{"compound": "dried amorphous SiO2, with strained, exposed Si and 1.4 free OH per nm²", "system": "C atom (bonded to H, 2 C and Ru; one of 5 alike) of intact adsorbed (2,4-dimethylpentadienyl)(ethylcyclopentadienyl)ruthenium, coverage 0.69 per nm²", "method": "HSE06 ΔSCF on r2SCAN+rVV10 geometries", "remark": "not checked against measurements; one small patch, and a learned potential made the glass; the surface is metastable, as it has a lower form", "core-level C 1s binding-energy shift (relative to C bonded to H, 2 C and Ru in gaseous Ru(EtCp)(dmpd), a mean over 5 such atoms) [eV]": 1.98}
{"compound": "substitutional Hf on an Ga site near the amorphous HfO2/amorphous InGaZnO4 interface", "system": "6.1 Å into the amorphous InGaZnO4 from interface 1, at a site bonded to 4 O, Fermi level at the VBM of amorphous InGaZnO4, against hcp Hf and α-Ga", "method": "HISS", "remark": "one site in one model; a hybrid's energy for a metal is a doubtful reference; not checked against measurements", "defect formation energy in charge state +1 [eV]": -7.51}